When MnFe2 in Fmmm (-4.5% biaxial strain in the (001) plane) is calculated with PBE, the density of states within about 0.2 eV of the Fermi energy is 1.121 states/eV per atom, the mean magnitude of the group velocity on the Fermi surface is 3.377 10⁵ m/s, the electron spin polarization in an energy window around EF is 29.04 %, the maximum local spin moment is 2.030 μB, the energy relative to the unstrained structure is 72.72 meV atom⁻¹ and the mean in-plane normal stress in the tension-positive convention is -23.96 GPa.
We ran HSE06@PBE on ordered Cd₀.₅Zn₀.₅S in P3m1, trigonal (-3.6% uniaxial strain along [0001]) and found that its calculated band gap Eg is 2.58 eV.